Simulation summary

When isolated Mn atom on substrate-free 1T-PtSe2 single layer with a cross-layer Se vacancy pair on nearest-neighbour top and bottom sites (relaxed adsorption geometry) is calculated with r2SCAN+rVV10, the Mn Bader charge is 0.93 e, the local magnetic moment on the Mn atom from Hirshfeld partitioning is 4.10 Bohr magnetons, the N↑ − N↓ is 3 Bohr magnetons and the minimum Mn–Pt distance is 2.46 Å.
We ran r2SCAN+rVV10 on Mg on Mo's site in free-standing monolayer 2H-MoTe2 (remark: such values missed their lab check) and found that its ε(2-/1-) − Ev is 1.37 eV, its Ec − ε(2-/1-) is -0.19 eV and its absolute (-1/-2) transition level (vacuum level = 0) is -3.71 eV.
When CH3NH* → CH3* + NH* on Si-terminated IrSi(011) (b < a < c) is calculated with harmonic transition-state theory on r2SCAN+rVV10//rev-vdW-DF2 (remark: the same calculation in rev-vdW-DF2 missed its lab check on barriers), the log10(kf/s⁻¹) at 200 °C is -16.7, the log10(kf/s⁻¹) at 300 °C is -11.5, the log10(kf/s⁻¹) at 400 °C is -7.8 and the log10 of the reverse rate constant in s⁻¹ at 300 °C, per site at unit coverages is -10.2.
We ran PBE0-D3(BJ)//ωB97X-D3(BJ) on the polar dissociation of an isolated InH2F molecule to InHF⁺ and H⁻ by electron impact (remark: not checked against measurements) and found that its 0 K thermochemical limit for the reaction is 9.93 eV.
We ran rev-vdW-DF2 on the reaction AlCpI2* → AlCpI* + I* on Al-terminated Al3Ta(110) (remark: this method puts whole depositions too far uphill) and found that its reaction energy with each species adsorbed separately is 0.28 eV.
When the W interstitial in zinc-blende boron phosphide (F-43m) is calculated with r2SCAN with HSE06 band edges (remark: a lower state may be missing), the maximum stable charge state is 2 e and the lowest stable net charge is 0.00 e.
When the etch step (*O)3SiCl + H2O(g) → (*O)2SiCl(OH) + *OH (H2O breaking the Si-O back bond) on α-cristobalite SiO2(101) surface with 4.9 single silanols/nm² (in-plane cell area of 1.63 nm²) is calculated with HSE06-D3(BJ)//r2SCAN+rVV10, the calculated initial thin-slab band gap including surface states is 7.70 eV, the slab HOMO energy vs. vacuum before the reaction step is -9.13 eV, the E_LUMO − E_vac of the slab before reaction is -1.43 eV, the calculated HOMO–LUMO gap of the thin slab at the transition state, including surface states is 6.98 eV and the calculated HOMO–LUMO gap of the thin slab with the reaction products adsorbed, including surface states is 7.43 eV.
We ran LDA on tetragonal (P42/nmc) HfO2 with Ti on 6.25% of the cation sites (clamped to the polar phase's (001) plane at -1% biaxial strain, in its own lowest orientation, one quasi-random Hf30Ti2O64 cell) (remark: not checked against measurements; the tetragonal cell is distorted, and is tetragonal only on average) and found that its shortest cell edge in the pseudocubic setting is 4.908 Å, its intermediate pseudocubic lattice parameter is 5.068 Å and its longest cell edge in the pseudocubic setting is 5.118 Å.
We ran r2SCAN+rVV10 on the reaction Si-N + HF → Si-F + H-N of one molecule with one Si-N bond in amorphous hydrogenated silicon carbonitride (a-SiCN:H) containing 39 at.% hydrogen (Si36N22C28H54 model) (at one 1.77 Å bond picked as typical, with the attacked Si bonded to 1 N and 3 C, and the leaving N to 3 Si at angles of 113° and 119° to the bond, with the molecule beside it, before it reacts) (remark: the glass is a bond-switching model) and found that its distance of the departing nitrogen atom from the attacked silicon atom is 1.81 Å, its distance of the molecule's fluorine atom from the attacked silicon atom is 3.47 Å, its interatomic distance between the reacting molecule's F and the migrating H is 0.99 Å and its separation between the departing nitrogen and the hydrogen being transferred is 1.59 Å.
We ran binary-encounter-Bethe (BEB) theory on Hartree-Fock orbitals with an ωB97M-V threshold on gaseous Se(NH2)2 (name: diamidoselenium) (remark: not checked against measurements) and found that its Maxwellian-averaged ionization rate coefficient at an electron temperature of 2 eV is 4.2e-16 m³/s, its Maxwellian-averaged ionization rate coefficient at an electron temperature of 3 eV is 2.8e-15 m³/s, its Maxwellian-averaged ionization rate coefficient at an electron temperature of 5 eV is 1.5e-14 m³/s and its Maxwellian-averaged ionization rate coefficient at an electron temperature of 10 eV is 7e-14 m³/s.
When a freestanding (010) film of orthorhombic TiO2 (brookite, space group Pbca) with a thickness of 2 cation layers (bare slab, Miller indices for a 9.2 × 5.4 × 5.1 Å cell) is calculated with one-shot HSE06 on r2SCAN+rVV10 orbitals and geometries (remark: not checked against measurements; the film left that phase as it relaxed, and what it became depends on the search; the k-mesh can miss a band edge), the ionisation potential averaged over the two faces is 9.29 eV.
We ran r2SCAN on rock salt Al0.67Sc0.33N with compensating vacancies on 2.08% of the cation sites and compensating vacancies on 2.08% of the N sites (stress-free, one quasi-random Al31Sc16N47 cell) and found that its a lattice parameter is 4.231 Å.
We ran r2SCAN-D4//ωB97X-D3(BJ) on the polar dissociation of an isolated CoCl2(PH3) molecule to CoCl(PH3)⁺ and Cl⁻ by electron impact (remark: not checked against measurements) and found that its 0 K thermochemical limit for the reaction is 7.70 eV.
We ran LAK on r2SCAN geometries on an O atom (bonded to 4 In; 3.64 Å from the defect) at an O vacancy (charge +2; the missing O was bonded to 3 In and 1 Ga; nearest metals In at 2.1 Å, Ga at 2.1 Å, In at 2.4 Å, In at 2.7 Å and Ga at 3.1 Å) in amorphous oxide of In and Ga in the atomic ratio 2:1 (remark: such values missed their lab check; a learned potential made the glass) and found that its ¹⁷O NMR quadrupolar coupling parameter C_Q is 2.59 MHz.
We ran HSE06 on a Mg-for-Zr substitution in antiferroelectric PZO (using elemental reference phases for the atomic chemical potentials) (remark: a hybrid suits this metal reservoir poorly; not checked against measurements) and found that its defect formation energy with EF halfway between the VBM and CBM is 3.96 eV, its q minimizing the formation energy E_f(q) at EF = Eg/2 above the VBM is -2 e, its formation energy at the VBM for charge state 0 is 6.84 eV and its formation energy at the VBM for charge state -2 is 7.85 eV.
When *RuOF4 → *RuF4 + *O over Ru(0001) is calculated with rev-vdW-DF2 (remark: this method puts whole depositions too far uphill), the reaction energy with each species adsorbed separately is -0.75 eV.
When Be-doped InGaZnO4 (R3m, 6.25% of Zn sites, 7.7×10²⁰ cm⁻³) (crystalline, Ga and Zn in distinct layers, ordered neutral dopants, lattice constants fixed at pristine r2SCAN values, SOC neglected) is calculated with LAK on r2SCAN geometries (remark: not checked against measurements), the calculated bandgap of the undoped material is 1.978 eV and the calculated doped-supercell band gap (filled to empty bands, sampled k-points) is 2.016 eV.
When the appearance of Cl⁺ from gaseous CHFClI under electron impact (co-products: CHFI + 2 e⁻) is calculated with ωB97M-V//ωB97X-D3(BJ), the 0 K thermochemical limit for the reaction is 16.44 eV.
When a N–Ti defect pair (N_i–Ti_Hf) in monoclinic hafnia (charge state +3, C1 symmetry) is calculated with RPBE at r2SCAN's lattice (remark: the structure may be metastable in r2SCAN), the average N–O bond length (3 bonds of the defect N, 96-site supercell) is 1.436 Å.
We ran LAK on r2SCAN geometries on a Ga atom (neighbours O at 1.81, 1.86, 1.88 and 1.96 Å; nearest metal Ga at 3.17 Å; 2.65 Å from the defect) at interstitial H (charge +1; as a hydroxyl; nearest metals Ga at 2.3 Å, Ga at 2.6 Å, Ga at 2.7 Å, Ga at 2.8 Å and Ga at 2.9 Å) in Ga2O3 with an amorphous structure (remark: such values missed their lab check; a learned potential made the glass; includes a lasting rearrangement of the glass) and found that its quadrupole interaction constant C_Q of the ⁷¹Ga nucleus is 24.3 MHz and its ηQ is 0.83.
When a Cl-for-C substitution in 4H-silicon carbide (P63mc) (lowest-energy configuration for each charge state) is calculated with HSE06 (remark: not checked against measurements), the minimum principal component of the elastic dipole tensor, charge state +3, Fermi level at the valence band maximum (positive for expansion) is 5.0 eV, the second-largest principal value of the elastic dipole tensor Pij at q = +3 with the Fermi level at the valence band edge (positive sign for expansion) is 19.4 eV and the elastic dipole tensor, max. principal value (q = +3, EF at VBM, > 0 for expansion) is 19.4 eV.
We ran r2SCAN on a native Ge interstitial in Ge (germanium) (at the measured lattice, charge 0, atom: Ge with 7 Ge at 2.43 to 3.02 Å, part of the defect) and found that its net Bader charge on Ge in the ground state is 0.00 e and its defect-induced change in the Bader charge on germanium is 0.00 e.
When the reaction Si-CH3 + H2 → Si-H + CH4 of one molecule with one Si-CH3 bond in Si22C22O33H66 model of organosilicate glass (SiCOH) with a methyl-to-silicon ratio of 1 (at one 1.85 Å bond picked for a low product, with the attacked Si bonded to 3 O and 1 C, and the leaving C to 3 H and 1 Si at angles of 110°, 110° and 113° to the bond, with the molecule beside it, before it reacts) is calculated with r2SCAN+rVV10 (remark: the glass is a bond-switching model), the distance of the departing carbon atom from the attacked silicon atom is 1.85 Å, the distance between the attacked Si and the attacking H of the molecule is 3.21 Å, the r(attacking H···transferred H) is 0.74 Å and the separation between the departing carbon and the hydrogen being transferred is 3.11 Å.
When gaseous V(O)Me2 (name: dimethyloxovanadium) is calculated with ωB97M-V//ωB97X-D3(BJ), the energy of the optimised cation relative to the vertically ionised molecule is -0.44 eV and the energy change of the anion on relaxation from the neutral geometry is -0.69 eV.